zinc-blende indium(III) phosphide, Si-for-P substitution, charge 0, spin 1/2, about Cs symmetry, nucleus: In with 3 P at 2.55 to 2.59 Å and 1 Si at 2.56 Å, 2.56 Å from the atom with the most spin, mean of 2 alike by HSE06 (remark: sensitive to the k-mesh; the isotropic part lacks core polarization) -> ¹¹⁵In hyperfine A-tensor eigenvalue with the smallest absolute value -35.5 MHz, indium-115 hyperfine tensor eigenvalue with the second-largest absolute value -65.2 MHz, largest-magnitude principal component of the indium-115 hyperfine interaction -68.7 MHz
monoclinic HfO2 (P21/c), In on Hf's site next to interstitial Li, charge -1, spin 1/2, about C1 symmetry, nucleus: In with 7 O at 2.14 to 2.42 Å and 1 Li at 2.42 Å, part of the defect, 4.95 Å from the atom with the most spin by HSE06 (remark: this charge is never the stable one; the isotropic part lacks core polarization) -> ¹¹⁵In hyperfine A-tensor eigenvalue with the smallest absolute value 12.3 MHz, indium-115 hyperfine tensor eigenvalue with the second-largest absolute value 12.5 MHz, largest-magnitude principal component of the indium-115 hyperfine interaction 12.6 MHz
cubic indium(III) oxide, defect pair of a missing In atom and a Mo-for-In substitution, charge +1, spin 1/2, on the In site with 6 O at a mean 2.18 Å and the In site with 6 O at a mean 2.19 Å, about C1 symmetry, nucleus: In with 6 O at 2.13 to 2.22 Å, 4.16 Å from the atom with the most spin by HSE06 (remark: this charge is never the stable one; the isotropic part lacks core polarization) -> ¹¹⁵In hyperfine A-tensor eigenvalue with the smallest absolute value -16.2 MHz, indium-115 hyperfine tensor eigenvalue with the second-largest absolute value -18.2 MHz, largest-magnitude principal component of the indium-115 hyperfine interaction -18.4 MHz
wurtzite gallium(III) nitride, defect pair of a Mn-for-Ga substitution and an In-for-Ga substitution, charge +2, spin 1, about C1 symmetry, nucleus: In with 4 N at 2.08 to 2.18 Å, part of the defect, 3.25 Å from the atom with the most spin by HSE06 (remark: the isotropic part lacks core polarization) -> ¹¹⁵In hyperfine A-tensor eigenvalue with the smallest absolute value 42.4 MHz, indium-115 hyperfine tensor eigenvalue with the second-largest absolute value 42.7 MHz, largest-magnitude principal component of the indium-115 hyperfine interaction 51.9 MHz